{"formula": "gallium mononitride", "case": "vacancy–iron defect pair (V_N–Fe_Ga), charge +3, spin 5/2, about C3v symmetry, nucleus: Ga with 4 N at 1.94 to 1.96 Å, 4.11 Å from the atom with the most spin, mean of 3 alike", "xc": "DD-PBE0 on HSE06 geometries", "quadrupole coupling eQVzz/h of ⁶⁹Ga [MHz]": 3.16, "net spin on the atom (in its Voronoi cell) [electrons]": 0.000}